Calculated properties

According to PBEsol, SrMoWS6 (C2) has an energy of mixing from SrW2S6 and SrMo2S6 in the C2/m structure of -1.430 meV/atom.
According to PBEsol, Sr2Mo3WS12 (C2) (remark: doubtful: the cell and its end members may not have kept one structure) has an energy of mixing from SrW2S6 and SrMo2S6 in the C2/m structure of -0.755 meV/atom.
At the PBEsol level, Sr2MoW3S12 (C2) shows an energy of mixing from SrW2S6 and SrMo2S6 in the C2/m structure of -0.774 meV/atom.